Calculated properties

With B3LYP-D4/C-PCM with 12 explicit outer waters, we obtain for the monoanion [Al(C2O4)2(H2O)2]⁻ in water solution (octahedral, singlet, ligand bound by 4 carboxyl O; ligand, in any protonation state: oxalate) an avg. d(Al–O_carboxyl) of 1.894 Å, an average aluminum–water bond length of 1.926 Å, a no. of H-bonds donated to outer H₂O of 4 and a H-bond count with outer waters (solute as acceptor) of 7.